NbW2Si6 in C222 | GGA-PBEsol | electronic density of states near the Fermi level (within about 0.2 eV): 0.244 states/eV per atom
monoclinic TiPtSi2 in P21/m, No. 11, +1.5% equibiaxial strain in (001) | GGA-PBE | electronic density of states near the Fermi level (within about 0.2 eV): 0.337 states/eV per atom